Computed values

According to MS-B86bl, Heusler GdPd2In has a mean density of states in a window of roughly ±0.2 eV centred on EF of 0.524 states/eV per atom, a Fermi velocity averaged over the Fermi surface of 6.477 10⁵ m/s, a spin polarization near the Fermi level of -0.20 % and a largest local spin magnetic moment μ_spin of 6.896 Bohr magnetons. At the r2SCAN meta-GGA level, a (110) slab of Ag7 Cu1 (space group P4/mmm, tetragonal) (10.1 Å slab) shows a mean density of states in a window of roughly ±0.2 eV centred on EF of 0.258 states/eV per atom. At the HSE06 hybrid DFT level, Cr4 V3 (space group R3m, rhombohedral) shows a mean density of states in a window of roughly ±0.2 eV centred on EF of 0.512 states/eV per atom. At the r²SCAN+SOC level, a (110) slab of Y1 Zn1 Zr2 (space group P4mm, tetragonal) (9.3 Å slab) shows a mean density of states in a window of roughly ±0.2 eV centred on EF of 1.263 states/eV per atom.